the orthorhombic GaInGe2Te(051) surface (C2221) was studied in r2SCAN+rVV10, where its surface energy equals 0.69 J/m2. the tetragonal RuFe2Ge7(110) surface (I4/mmm) was studied in r²SCAN, where its surface energy equals 1.11 J/m2. The (021) surface of RbPO3 (Cmcm) was studied in r²SCAN (remark: perhaps lowered by a distortion), where its surface energy equals 0.37 J/m2. the tetragonal GaTlSe2(001) surface (P41212) was studied in r2SCAN+rVV10, where its surface energy equals 0.24 J/m2.